Simulation summary

| formula | space group | system | theory | ¹⁴N NQCC [MHz] | atomic spin population (Voronoi partitioning) [electrons] |
|---|---|---|---|---|---|
| β-Si3N4 | P63/m | Al on Si's site next to interstitial O, charge +1, spin 1, about C1 symmetry, nucleus: N with 2 Si at 1.77 to 1.78 Å and 1 Al at 1.88 Å, with the most spin | r²SCAN on HSE06 geometries | 2.74 | 0.556 |